B₃Nb₂ in No. 63 (r2SCAN structure, axes c < a < b) was studied in r2SCAN + SOC, where its average carrier speed at the Fermi level equals 6.99 ×10⁵ m/s.

Within r2SCAN meta-GGA, an oxygen interstitial (Oᵢ) in TiSi (titanium monosilicide) in No. 62 (another low site, O next to 4 Ti and 2 Si, 1.91 Å from the nearest ideal Ti site) is found to have an O Bader charge of -1.34 e and an O Bader volume of 9.0 Å^3.

A gain peak (mostly the antisymmetric C-H stretch of CH3 bonded to Si) in the infrared difference spectrum (after less before, reacting groups only, field normal to the surface, 20 cm-1 line width) of the step O-H* + SiMe2(NMe2)2 → O-SiMe2(NMe2)* + HNMe2 on HfO₂(-111) (monoclinic, hydroxylated, terminal OH 2.3/nm², bridging OH 2.3/nm²) (1.3 nm² cell) was studied in r2SCAN+rVV10 (remark: not checked against measurements; the product may have lower forms), where its increase in infrared intensity per cell (equivalent single line of the same height) equals 10 km/mol.

Within rev-vdW-DF2, the cleavage of cyclo[C(CH₂CH₃)(SiI₂)CHCHCHCH]* into (EtCp)* and SiI₂* on the Si-terminated (011) facet of IrSi (cell edges b < a < c) (remark: a lower path, on which other bonds change too, may exist) is found to have a carbon-silicon distance in the activated complex (bond being broken) of 2.77 Å, an absolute value of the transition-state imaginary frequency, frozen slab of 137 cm⁻¹, a q_ads(TS), net Bader charge of -0.72 e and a change in forward activation energy on including zero-point energy of -0.07 eV.

Within rev-vdW-DF2, the sublimation Al2(C4H10NO)2(Me)4(s) → Al2(C4H10NO)2(Me)4(g) (C4H10NO has SMILES CNCCC[O-]) (molecular crystal, space group P21/c, 2 formula units per primitive cell) (remark: this method missed its lab check on differences between like compounds) is found to have a ZPE(gas) − ZPE(crystal) of -5.0 kJ/mol.

Within HSE06 on r2SCAN geometries, an O atom (bonded to 3 In; 3.95 Å from the defect) at an O vacancy holding two H (charge +2; as one H on metal and a hydroxyl; the missing O was bonded to 1 Ga and 2 Zn; nearest metals Ga at 1.8 Å, Zn at 2.5 Å, Zn at 2.8 Å, In at 3.1 Å and Ga at 3.7 Å) in amorphous InGaZnO₄ with a low mass density of 4.75 g cm⁻³ (remark: such values missed their lab check; a learned potential made the glass) is found to have a ¹⁷O NMR quadrupolar coupling parameter C_Q of 5.12 MHz.

An O atom (bonded to 3 Ga; 2.83 Å from the defect) at interstitial H (charge +1; as a hydroxyl; nearest metals Ga at 2.5 Å, Ga at 2.6 Å, Ga at 2.9 Å, Ga at 3.0 Å and Ga at 3.3 Å) in amorphous-phase Ga₂O₃ was studied in r2SCAN meta-GGA (remark: not checked against measurements; a learned potential made the glass; without the cell's charged background, about 0.2 eV higher per unit of positive charge; with the core hole its sign may differ), where its initial-state O 1s core-level binding energy shift relative to the O average in the defect-free film equals 0.12 eV and its initial-state ΔBE(O 1s) vs. the same atom without the defect equals 0.07 eV.

Within DFT-LDA, Hf₀.₅Zr₀.₅O₂:La (12.5 cat%) in the monoclinic P21/c phase with compensating V_O on 3.12% of sites (clamped to the polar phase's (001) plane at -2% biaxial strain, in its own lowest orientation, one quasi-random Hf14Zr14La4O62 cell) (remark: not checked against measurements) is found to have an orientationally averaged static dielectric constant, clamped cell of 20.1, an out-of-plane static permittivity at fixed strain, long axis along the film normal and twofold axis in plane of 17.9, a one third of the trace of the optical dielectric tensor of 5.10, a smallest principal value of εr^S (static) of 17.6, an ε2^S (static, ε1^S ≤ ε2^S ≤ ε3^S, principal values) of 19.8 and a largest principal static εr at constant strain of 22.9.

the reaction Mo(PhEt)* → Mo(cyclo[C(CHCH3)CHCHCHCHCH])* + H* on Mo(321) (PhEt: ethylbenzene) was studied in RPBE//rev-vdW-DF2 (remark: the barrier may be too low, as DFT didn't follow the whole path), where its energy barrier for the surface reaction from the adsorbed initial state equals 0.10 eV.

Within transition-state theory on optB88-vdW//r2SCAN+rVV10, the reaction [C11H19O2]* + MoO2Cl2 → Cl* + [C11H19O2]MoO2Cl at a full inhibitor layer of 2,2,6,6-tetramethyl-3,5-heptanedione (enol) (bound by Hthd + NH2* → C11H19O2* + NH3; 1.7 per nm²), less one molecule per cell, on a-Si₃N₄ with 4.3 NH₂/nm² and 4.3 NH/nm² (1.16 nm² cell, gas at 10 Pa) (remark: not checked against measurements; its edge-sharing tetrahedra may be unusually reactive; one patch of a glass that a learned potential made; the reference layer relaxed to a lower form; the slab has a lower form; with estimated vibrations) is found to have a lg(k/s⁻¹) for the reaction starting from the adsorbed state, 400 °C of -8.2.

Within r2SCAN+rVV10//rev-vdW-DF2, H₂O(ads) on Cu(111) (remark: the same calculation in rev-vdW-DF2 missed its lab check on binding energies) is found to have an adsorption Gibbs free energy ΔG_ads(T, p) at T = 200 °C and p = 10 Pa, harmonic approximation of 0.56 eV, an adsorption Gibbs free energy ΔG_ads(T, p) at T = 300 °C and p = 10 Pa, harmonic approximation of 0.75 eV and an adsorption Gibbs free energy ΔG_ads(T, p) at T = 400 °C and p = 10 Pa, harmonic approximation of 0.94 eV.

A Ga atom (bonded to 4 O; 2.29 Å from the defect) at interstitial H (charge -1; as a hydroxyl; nearest metals Ga at 2.3 Å, Zn at 2.4 Å, Ga at 2.7 Å, Ga at 2.8 Å and Zn at 2.9 Å) in amorphous Ga-Zn oxide (Ga:Zn = 1:2) was studied in r2SCAN meta-GGA (remark: such values missed their lab check; a learned potential made the glass; metals trap two of the electrons, and in HSE06 such forms are almost never as stable as charge +1), where its ⁷¹Ga C_Q equals 21.0 MHz and its EFG asymmetry parameter η equals 0.86.

An O atom (of a hydroxyl; neighbours Zn at 1.99 Å (which has 4 O), Zn at 2.04 Å (4 O), Zn at 2.10 Å (5 O); H at 0.966 Å; 0.97 Å from the defect) at interstitial H (charge +1; as a hydroxyl; nearest metals Zn at 2.3 Å, Zn at 2.4 Å, Zn at 2.4 Å, Zn at 2.5 Å and Zn at 2.9 Å) in amorphous ternary oxide containing indium and zinc in a mole ratio of 1 to 5 was studied in LAK on r2SCAN geometries (remark: such values missed their lab check; a learned potential made the glass; includes a lasting rearrangement of the glass), where its ¹⁷O NMR quadrupolar coupling parameter C_Q equals -6.76 MHz and its EFG asymmetry parameter η equals 0.16.

Within HSE06 hybrid DFT, a copper-on-titanium substitution (Cu_Ti) in rutile titanium dioxide (charge 0, spin 3/2, about C1 symmetry, nucleus: Cu with 6 O at 1.96 to 1.99 Å, part of the defect and with the most spin) (remark: a lower, rearranged state exists) is found to have an atomic spin population (Voronoi partitioning) of 1.098 electrons, an atomic s spin population ρs (PAW sphere) of -0.008 electrons, an integrated p spin density inside the atomic PAW sphere of -0.014 electrons and a d-orbital spin population in the atom's PAW sphere of 1.125 electrons.

Within scalar-relativistic r2SCAN, an isolated pair of neutral Mg and Ge atoms (lowest electronic state found, classical scattering by the repulsive part of the potential, Ge striking Mg at rest, by laboratory energy) (remark: not checked against measurements) is found to have an elastic stopping cross section at 399 eV of 451 eV Å², an elastic stopping cross section at 1196 eV of 791 eV Å², an elastic stopping cross section at 3988 eV of 1290 eV Å² and an elastic stopping cross section at 11965 eV of 1770 eV Å².

Bis(ethylcyclopentadienyl)ruthenium adsorbed on a full inhibitor layer of isopropanol (bound by iPrOH → C3H7O* + ½ H2; 5.0 per nm²), less one molecule per cell, on pristine (100) surface of TiN (1.78 nm² cell, gas at 10 Pa) was studied in transition-state theory on r2SCAN+rVV10 (remark: not checked against measurements; with estimated vibrations), where its log10 θ_mol,eq (fractional, non-reactive) at 250 °C equals -8.6.

Within optB88-vdW//rev-vdW-DF2, the elementary step AlH₂F* + * → AlHF* + H* on Rh(111) (remark: the same calculation in rev-vdW-DF2 missed its lab check) is found to have a saddle-point energy with respect to the gaseous reactant of -3.39 eV.

BeSiZr in No. 194 (r2SCAN structure) was studied in r2SCAN + Boltzmann transport with a constant mean free path (remark: this method missed its lab check; the bands' parts of the mean Hall coefficient nearly cancel, so unequal scattering could change even its sign), where its 295 K Hall concentration (unsigned, from the mean Hall coefficient) equals 0.690 ×10²² cm⁻³ and its Hall mobility μH at 295 K per nanometer of mean free path equals 2.15 cm2/V·s.

Interstitial Ti in GeSi3 in P-4m2 (an ordered alloy) was studied in DD-RSH-CAM (remark: a lower state may be missing; a charge may not be stable; this method missed its lab check), where its highest stable charge state equals 2 e.

Within r2SCAN meta-GGA, vacancy-assisted gallium migration in TiSi₂ (titanium disilicide) in No. 70 (on Si's site, paired with a vacancy of Si, axes a < b < c) is found to have a QTAIM (Bader) net atomic charge of Ga at the saddle point of -0.43 e, a μ(Ga) at the transition state of 0.0 Bohr magnetons, a V_rel (saddle point) of 6.4 Å^3, a d_min(Ga-Si) at the TS of 2.53 Å and a d_min(Ga-Ti) at the TS of 2.56 Å.

The initial uptake of (2,4-dimethylpentadienyl)(ethylcyclopentadienyl)ruthenium with no inhibitor on bare Ru(0001) versus amorphous HfO2 with 6.7 OH per nm² (precursor at 10 Pa) was studied in transition-state theory on r2SCAN+rVV10 (no better than guessing on published processes) (remark: this method missed its lab check on sticking probabilities; first steps on ideal surfaces, not a film's selectivity; one patch of a glass that a learned potential made; this approach missed its lab check on selectivity; uptake on Ru(0001) may be too high), where its log10 of the uptake selectivity for Ru(0001) over HfO₂ (ratio of rates) at 250 °C equals 6.2 and its log10 of the uptake selectivity for Ru(0001) over HfO₂ (ratio of rates) at 350 °C equals 6.2.

the reaction NH2N* → NH2* + N* on Ir(211) was studied in r2SCAN+rVV10//rev-vdW-DF2 (remark: not checked against measurements), where its reaction energy relative to isolated adsorbed species, without coadsorbate interactions equals -1.74 eV.

the gas-phase reaction Si(CH3)3(OCH3) + cyclo[NHSiH2NHSiH2] → Si(CH3)3(cyclo[NSiH2NHSiH2]) + CH3OH (second reactant: a molecular model of a silazane ring of two Si; surface modeled: silicon nitride) was studied in ωB97M-V//ωB97X-D3(BJ), where its Eckart tunneling correction factor for the highest transition state at 100 °C equals 1.3, its Eckart tunneling correction factor for the highest transition state at 200 °C equals 1.2, its Eckart tunneling correction factor for the highest transition state at 300 °C equals 1.1 and its Eckart tunneling correction factor for the highest transition state at 400 °C equals 1.1.

Within DFT-LDA, layered hexagonal phase of Al₀.₇₅Sc₀.₂₅N with a lanthanum cation fraction of 8.33%, constrained to stay flat (clamped to the wurtzite phase's (0001) plane at +2% biaxial strain, one quasi-random Al32Sc12La4N48 cell) (remark: not checked against measurements) is found to have a cell parameter a of 3.337 Å and a lattice parameter c of 4.493 Å.

the gas-phase reaction ZnEt2(SMe2) → ZnEt2 + Me2S was studied in ωB97M-V//PBE0-D3(BJ) (remark: not checked against measurements), where its BDE at 298 K equals 28.9 kJ/mol, its Gibbs free energy of reaction at 298 K and 1 bar equals -19 kJ/mol, its Gibbs free energy of reaction at 500 K and 1 bar equals -54 kJ/mol and its Gibbs free energy of reaction at 700 K and 1 bar equals -88 kJ/mol.

Within HSE06 hybrid DFT, interstitial Ga inside the layer of free-standing monolayer GaSe (remark: the same atoms are lower as another defect; such sites, shapes and spins missed their lab check) is found to have a N_↑ − N_↓ (q = +1) of 0.0 Bohr magnetons, a N_↑ − N_↓ (q = 0) of 1 Bohr magnetons and a N_↑ − N_↓ (q = -1) of 0.0 Bohr magnetons.

A substitutional oxygen impurity (O_Si) in silicon-I (neutral, O relaxed off the site, like an interstitial beside a vacancy, 1e20 defects/cm³, 300 K, relaxation-time approximation) was studied in HSE06 (partly with r2SCAN force constants) + T-matrix and Boltzmann transport (remark: the same calculation in r2SCAN missed its lab check; from a small supercell, whose images affect the defect strongly), where its phonon frequency f_50 at 50% of the accumulated κph equals 1.3 THz and its MFP at the 50% point of the phonon thermal conductivity accumulation function equals 860 nm.

Within HSE06 on r2SCAN geometries, an O atom (bonded to 3 In; 3.16 Å from the defect) at an O vacancy (charge +2; the missing O was bonded to 1 In, 1 Ga and 2 Zn; nearest metals In at 2.3 Å, Zn at 2.4 Å, Zn at 2.5 Å, Ga at 3.1 Å and Zn at 3.2 Å) in amorphous 4:1:1 indium-gallium-zinc oxide (remark: such values missed their lab check; a learned potential made the glass; includes a lasting rearrangement of the glass) is found to have a ¹⁷O NMR quadrupolar coupling parameter C_Q of 5.95 MHz.

Within RPBE//rev-vdW-DF2, the elementary step CH₃CH₂CH₂CH₃* + * → CH₃CH₂CH₂CH₂* + H* on Ru(0001) (remark: the reactant is unbound in this method, so this means little) is found to have an energy barrier for the surface reaction from the adsorbed initial state of 0.88 eV.

S substituting for Ru at the Σ7 (321)[-111] symmetric tilt grain boundary in CsCl-type RuAl (1.0 solute atoms per nm²) was studied in DFT (PBEsol) (remark: not checked against measurements), where its E_seg (best site, relative to the matching site in bulk RuAl, negative if bound) equals -1.45 eV.

the dissociation of Al(CH₃CH(CH₂)CH₃)F* into AlF* and CH₃CH(CH₂)CH₃* on Al/Rh-terminated RhAl(110) was studied in optB88-vdW//rev-vdW-DF2 (remark: this method puts whole depositions too far uphill), where its reaction energy relative to isolated adsorbed species, without coadsorbate interactions equals 0.22 eV.

Within B2GP-PLYP-D3(BJ)//ωB97X-D3(BJ), gaseous IrO (name: iridium monoxide) (remark: not checked against measurements; includes a large, rough spin-orbit shift) is found to have an anion vertical electron detachment energy (VEDE) of 2.01 eV.